Calculated properties

Cu (space group Fm-3m), F-H pair (F on Cu's site and interstitial H), 108-site supercell, 4.36 Å apart, sharing no host neighbours, H beside 6 Cu; r²SCAN; change in the relaxation volume on pairing 0.3 Å³; largest displacement of a host atom 0.07 Å; Bader charge of F -0.75 e; shortest F-Cu distance 2.22 Å; displacement of F off the lattice site 0.45 Å; Bader charge of H -0.28 e
aluminum (space group Fm-3m, no. 225), H-N pair (interstitial H and interstitial N), supercell of 108 sites, d(H–N) = 2.30 Å, 2 host neighbors in common, CN(H–Al) = 4, CN(N–Al) = 4; r²SCAN; change in the relaxation volume on pairing -0.1 Å³; largest displacement of a host atom 0.18 Å; Bader charge of H -1.07 e; shortest H-Al distance 1.76 Å; Bader charge of N -2.44 e; shortest N-Al distance 1.85 Å
iridium (space group Fm-3m, no. 225), N-O pair (interstitial N and O off-centre on a vacant Ir site), supercell: 108 sites, separation: 2.36 Å, shared host neighbors: none, Ir neighbors: 3 for N, 3 for O; r²SCAN; change in the relaxation volume on pairing -4.3 Å³; largest displacement of a host atom 0.15 Å; Bader charge of N -0.69 e; shortest N-Ir distance 1.96 Å; Bader charge of O -0.78 e; shortest O-Ir distance 1.98 Å
Mo (space group Im-3m), Ti-C pair (Ti on Mo's site and interstitial C), 108-site supercell, 3.52 Å apart, sharing 2 host neighbours, C beside 6 Mo; r²SCAN; change in the relaxation volume on pairing 0.1 Å³; largest displacement of a host atom 0.38 Å; Bader charge of Ti 1.21 e; shortest Ti-Mo distance 2.74 Å; displacement of Ti off the lattice site 0.02 Å; Bader charge of C -1.50 e
Ru (space group P63/mmc), Al-Al pair (Al on Ru's site), 96-site supercell, 2.74 Å apart, on lattice sites 2.65 Å apart, sharing 4 host neighbours; r²SCAN; change in the relaxation volume on pairing -0.1 Å³; largest displacement of a host atom 0.04 Å; Bader charge of Al 1.96 e; shortest Al-Ru distance 2.64 Å; displacement of Al off the lattice site 0.05 Å